SiH2I2* dissociation to SiH2I* + I* over Si-precovered, Si-terminated Mo3Si(110) (8.9 adatoms/nm²), supercell area of 1.35 nm² / RPBE//rev-vdW-DF2 (remark: not checked against measurements) / reaction energy (each species adsorbed separately): -0.84 eV
the reaction SiICH3* → CH3* + SiI* on Si-terminated C49-TiSi2(021) (axes a < c < b) / r2SCAN+rVV10//rev-vdW-DF2 (remark: not checked against measurements) / reaction energy (each species adsorbed separately): -0.50 eV
mixed H/I-terminated Si(110), made from the one-H-per-top-Si-atom surface by replacing 7.2 H per nm² with I, 1.25 nm² supercell / RPBE//r2SCAN+rVV10 (remark: a rebuilt layer, which a real surface needn't reach; r2SCAN+rVV10 missed its lab check on level shifts) / shift of the vacuum level from the unmodified surface (against the potential deep in the slab): 0.44 eV
clean (100) surface of MgO, reaction WF6 → WF5* + F* (dissociative adsorption), 1.41 nm² supercell / r2SCAN+rVV10 / length of the new W-O bond in the product: 1.71 Å / length of the new F-Mg bond in the product: 2.24 Å
reactant complex of the gas-phase protolysis Rh(C2H4)2Cp + HBr → Rh(C2H4)2Br + CpH, spin singlet / ωB97X-D3(BJ) / Rh-C distance (bond that the reaction breaks): 2.21 Å / Rh-C Mayer bond order (bond that the reaction breaks): 1.91 / H-Br distance (bond that the reaction breaks): 1.45 Å / H-Br Mayer bond order (bond that the reaction breaks): 0.88 / Rh-Br distance (bond that the reaction forms): 3.90 Å / Rh-Br Mayer bond order (bond that the reaction forms): 0.05
amorphous In-Ga-Zn oxide (In:Ga:Zn = 10:1:1), O atom (bonded to 1 In, 1 Ga and 1 Zn; 2.76 Å from the defect) at interstitial H (charge +1; as a hydroxyl; nearest metals In at 2.7 Å, In at 2.7 Å, In at 2.7 Å, In at 3.2 Å and In at 3.2 Å) / r²SCAN (remark: not checked against measurements; a learned potential made the glass; the structure isn't a minimum in HSE06; without the cell's charged background, about 0.2 eV higher per unit of positive charge; with the core hole its sign may differ) / initial-state O 1s binding-energy shift (relative to its element's mean in the defect-free film): -0.54 eV / initial-state O 1s binding-energy shift (relative to the same atom without the defect): 0.12 eV
the reaction HCO* → CH* + O* on Al/Cu-terminated η2-CuAl(001) (axes b < c < a) / RPBE//rev-vdW-DF2 / activation barrier from the adsorbed reactant: 0.78 eV
amorphous In-Ga-Zn-O (In:Ga:Zn = 3:2:1), Ga atom (neighbours O at 1.84, 1.84 and 1.85 Å; H at 1.63 Å; nearest metal In at 3.04 Å; 1.63 Å from the defect) at an O vacancy holding one H (charge +1; as H on metal; the missing O was bonded to 1 In, 2 Ga and 1 Zn; nearest metals Ga at 1.9 Å, In at 2.4 Å, Zn at 2.5 Å, Ga at 2.6 Å and Ga at 3.5 Å) / r²SCAN (remark: not checked against measurements; a learned potential made the glass; without the cell's charged background, about 0.2 eV higher per unit of positive charge; with the core hole its sign may differ) / initial-state Ga 1s binding-energy shift (relative to its element's mean in the defect-free film): 0.54 eV / initial-state Ga 1s binding-energy shift (relative to the same atom without the defect): 0.38 eV
adsorbate-free rutile-type SnO2(110), ordered monolayer of the amine C10H6F17N (R-NH2 → RNH2*, R = 1H,1H,2H,2H-perfluorodecyl), molecules packed at 1.86 per nm², 2 to a cell / r2SCAN+rVV10 on rev-vdW-DF2 geometries (remark: not checked against measurements; sensitive to the slab's thickness) / reaction energy per molecule (from the uncoated surface and the gas, negative if favourable): -2.90 eV
reaction Al(acac)Cl2* → Al(acac)Cl* + Cl* on Al-terminated NiAl(100), acac: acetylacetonate / r2SCAN+rVV10//rev-vdW-DF2 (remark: this method puts whole depositions too far uphill; an adsorbate has partly split) / reaction energy (each species adsorbed separately): -0.23 eV
amorphous InGaZnO4 (cooled at 3 K/ps), Zn atom (bonded to 4 O; to 5 O without the defect; 3.30 Å from the defect) at interstitial H (charge +1; as a hydroxyl; nearest metals Ga at 2.3 Å, Ga at 2.6 Å, In at 2.8 Å, Zn at 2.9 Å and In at 3.0 Å) / r²SCAN (remark: such values missed their lab check; a learned potential made the glass; includes a lasting rearrangement of the glass) / quadrupole coupling C_Q of ⁶⁷Zn: 24.0 MHz / field-gradient asymmetry η: 0.07
Zn2SnO4 (P4122) with Si on 25% of the Sn sites (3.1×10²¹ cm⁻³), periodic array of neutral dopants, at the undoped r2SCAN lattice, no spin-orbit coupling / HSE06 on r2SCAN geometries (remark: this method missed its lab check; other states lie between the host-like edges) / calculated change in the band gap on doping (between the host-like band edges): -0.011 eV
trinickel silicide (Ni3Si) (#221), Cl_{i} migration, Cl2 pressure of 1 bar, dilute limit assumed, compound phases excluded / PBEsol + harmonic transition-state theory on rescaled r2SCAN geometries and vibrations (remark: not checked against measurements; the small cell strains the interstitial, raising its energy; the small cell strains the saddle, raising its energy; reaching this path from the most stable site may cost more) / log10 of the permeability in atoms/(m s) (100 °C): -68.4 / log10 of the permeability in atoms/(m s) (400 °C): -30.0 / log10 of the permeability in atoms/(m s) (800 °C): -12.2
4H-silicon carbide (#186), vanadium at the Si position adjacent to Cl at the C position, on the quasi-cubic site of C and the quasi-cubic site of Si, net spin 2 μB at charge +2 and 3 μB at charge +1 / DD-r2SCAN (remark: the spin is unsure; such barriers missed their lab check, and real ones can be far lower) / Marcus capture barrier (hole capture at charge +1): 1.36 eV
N/Mo(110) at a coverage of 1.2 atoms/nm², recoil ejection of MoN from the surface, kick along the outward normal to the group MoN as a whole with ligands that it shared with its neighbours, which has 10 Mo-Mo and 3 N-Mo bonds to the surface and whose Mo lies 1.10 Å below the highest atom, 0.84 nm² cell at 0 K / r²SCAN (remark: this method missed its lab check on differences between elements' cohesive energies) / frozen-atom removal energy (to take neutral MoN far away with every atom frozen): 12.43 eV
molybdenum phosphide (MoP) (#187), Pt at the Mo position (PtMo) / r²SCAN (remark: not checked against measurements) / solution energy (against bulk Pt and bulk Mo): 2.14 eV
cubic yttrium oxide, Ge at the Y position adjacent to Ge at the Y position (GeY–GeY), most stable geometry for each charge state / HSE06 (remark: not checked against measurements) / change in formation energy at a hydrostatic volume change of -1.5% (charge -2, Fermi level at the valence band top): 128 meV / change in formation energy at a hydrostatic volume change of +1.5% (charge -2, Fermi level at the valence band top): -146 meV / change in formation energy at -2% biaxial strain in the (001) plane in the most favourable orientation (charge -2, Fermi level at the valence band top): 15 meV / change in formation energy at -1% strain under uniaxial stress along [110] in the most favourable orientation (charge -2, Fermi level at the valence band top): -39 meV / change in formation energy at +1% strain under uniaxial stress along [110] in the most favourable orientation (charge -2, Fermi level at the valence band top): -112 meV
the reaction HI* → H* + I* on Ru(0001) precovered with 11.8 F per nm², 1.02 nm² cell / r2SCAN+rVV10//rev-vdW-DF2 (remark: the same calculation in rev-vdW-DF2 missed its lab check on clean surfaces' barriers) / activation barrier from the adsorbed reactant: 0.58 eV / reverse activation barrier from the separately adsorbed products: 1.25 eV
single Rh-for-Mo substitution 1.7 Å deep in the Si-terminated (10-11) slab of hexagonal MoSi2 / RPBE on rescaled rev-vdW-DF2 geometries (remark: the same calculation in rev-vdW-DF2 missed its lab check on pure metals) / substitution energy (Rh taken from solid Rh, Mo returned to solid Mo): -0.14 eV / segregation energy (from the like site 4.6 Å deep, negative if this site is favored): -0.47 eV
adsorbed trisilylamine on the clean GaAs(110) surface, coverage 0.74 × 10¹⁴ cm⁻², molecular state / RPBE-D3//r2SCAN+rVV10 (remark: the same calculation in r2SCAN+rVV10 missed its lab check) / adsorption energy (negative if bound): -0.66 eV
wurtzite AlN with Zn on 12.5% of the cation sites and Ge on 12.5% of the cation sites, stress-free, one quasi-random Al36Zn6Ge6N48 cell, uniform polarization reversal through the layered hexagonal structure / LDA (remark: not checked against measurements) / switching barrier: 266.4 meV per formula unit / energy of the reversed state relative to the start, with the dopants left in place: -3.4 meV per formula unit / spontaneous polarization (half the charge switched along c): 137.3 μC/cm²
ZrO2(001) (monoclinic, hydroxylated, 7.5 bridging OH/nm²), gain peak (mostly the symmetric C-H stretch of CH3 bonded to Si) in the infrared difference spectrum (after less before, reacting groups only, field normal to the surface, 20 cm-1 line width) of the step O-H* + SiMe3(NMe2) → O-SiMe3* + HNMe2, 1.1 nm² surface cell / r2SCAN+rVV10 (remark: such values missed their lab check in r2SCAN+rVV10; the product may have lower forms) / harmonic wavenumber: 3006 cm-1
Al2O3 (amorphous, 7.2 surface OH per nm²), F atom (in a molecule with no bond to the surface; bonded to C; one of 8 alike) of intact adsorbed octafluorocyclobutane, surface coverage 0.90 nm⁻² / PBEsol ΔSCF on r2SCAN+rVV10 geometries (remark: not checked against measurements; one small patch, and a learned potential made the glass; the surface is metastable, as it has a lower form; a bond of the surface opens) / core-level F 1s binding-energy shift (relative to F bonded to C in gaseous C4F8): -1.44 eV
HfO2 (Pca21), F on O's site next to F on O's site, charge -1, spin 1/2, on the O site with 3 Hf at a mean 2.10 Å and the O site with 4 Hf at a mean 2.18 Å, about C1 symmetry, nucleus: Hf with 6 O at 2.07 to 2.42 Å, with the most spin / HSE06 (remark: hardly checked against measurements for such a metal; this charge is never the stable one; the electron may be partly the host's own; the orbital term is left out, and may be large; the isotropic part lacks core polarization) / isotropic ¹⁷⁷Hf hyperfine coupling a: -4.00 MHz / axial ¹⁷⁷Hf hyperfine coupling b (A∥ = a + 2b): 4.26 MHz